DFT results

Si(111), with one H on each top Si atom, band of the torsion of CH3 bonded to C (mixed with the Hf-N stretch of N bonded to two C and Hf; torsion of CH3 bonded to N; one mode per cell) at the reacting site after the step Si-H* + Hf(NEtMe)4 → Si-Hf(NEtMe)3* + HNEtMe, 1.2 nm² cell
functional: DFT (PBEsol)
remark: the product may have lower forms
harmonic wavenumber: 287 cm-1

low-cristobalite SiO$_2$(101) (single-silanol coverage: 4.9 nm⁻²), band of the symmetric C-H stretch of CH3 bonded to O (3 modes per cell) at the reacting site after the step O-H* + Hf(OMe)4 → O-Hf(OMe)3* + MeOH, lateral cell size 1.6 nm²
functional: r2SCAN+rVV10
remark: such values missed their lab check in r2SCAN+rVV10; the product may have lower forms
harmonic wavenumber (intensity-weighted mean): 2983 cm-1
anharmonic wavenumber (Morse estimate): 2850 cm-1
harmonic wavenumber with D in place of H: 2135 cm-1